[r2SCAN+rVV10] clean Ru(0001) surface, reaction Ru(EtCp)(dmpd) → C14H19Ru* + H* (by C-H scission; Ru(EtCp)(dmpd) = (2,4-dimethylpentadienyl)(ethylcyclopentadienyl)ruthenium) at a full inhibitor layer of butanal (bound by butanal → C4H7O* + ½ H2; 3.8 per nm²), cell footprint 1.57 nm²: reacting C-H distance at the transition state = 1.84 Å, reacting H-Ru distance at the transition state = 1.66 Å, reacting C-Ru distance at the transition state = 2.45 Å